NbRuCu [I4mm, No. 107]
functional: r²SCAN-L
density of states within about 0.2 eV of the Fermi level: 0.705 states/eV per atom
mean Fermi velocity: 2.031 10⁵ m/s

HfTaV [Imma]
functional: HISS+SOC
calculated band gap: 0.00 eV